{"formula": "product-side complex on the gas-phase ligand-exchange pathway from MoO2Cl2 + In(CH3)3 to MoO2(CH3)Cl + In(CH3)2Cl", "case": "singlet state", "xc": "ωB97X-D3(BJ)", "separation of the indium and chlorine atoms between which the reaction forms a bond [Å]": 2.51, "MBO of the In–Cl bond that forms in the reaction": 0.46}
{"formula": "the reactant complex of the gas-phase protolysis InCl2F + HF → InClF2 + HCl", "case": "singlet", "xc": "ωB97X-D3(BJ)", "In–Cl distance (bond broken in the reaction) [Å]": 2.32, "MBO(In–Cl) for the bond broken during the reaction": 0.94, "H–F distance (bond broken in the reaction) [Å]": 0.95, "MBO(H–F) for the bond broken during the reaction": 0.89, "separation of the indium and fluorine atoms between which the reaction forms a bond [Å]": 2.38, "MBO of the In–F bond that forms in the reaction": 0.21}